DFT results

CuPdSnS4 in Imma by DFT-HSE06 -> calculated band gap 0.00 eV
NaInGe2Cl8 in P-1 by DFT-HSE06 -> calculated band gap 3.75 eV
C12H16N2O4S in C2 by DFT-HSE06 -> calculated band gap 5.03 eV
Y2Pt8Sb in Amm2 by DFT-r2SCAN -> calculated band gap 0.00 eV
SiSeS in P21/c by DFT-HSE06 -> calculated band gap 3.70 eV
C5H6CoO4 in P2/c by DFT-HSE06 -> calculated band gap 5.14 eV
AcCdCr2O8 in I-4m2 by DFT-HSE06 -> calculated band gap 1.74 eV
CsLiRuCl6 in P312 by DFT-HSE06 -> calculated band gap 1.76 eV
C18H12F4 in P-1 by DFT-HSE06 -> calculated band gap 2.16 eV
CsRbUSe3 in C2/c by r2SCAN+rVV10 -> calculated band gap 1.06 eV
Pu2SeF4 in R-3m by DFT-HSE06 -> calculated band gap 2.30 eV
AgHg3SbO6 in R-3c by DFT-r2SCAN -> calculated band gap 1.18 eV